* Al$_{7}$BN$_{8}$ (space group Cm), Ar$_{i}$, ordered alloy: r²SCAN (remark: this charge state isn't settled) Bader charge on Ar for defect charge state q = +4 -0.12 e
* hafnon (HfSiO$_{4}$), Ar$_{i}$: r²SCAN Bader charge on Ar for defect charge state q = 0 -0.05 e, Bader charge on Ar for defect charge state q = -2 -0.05 e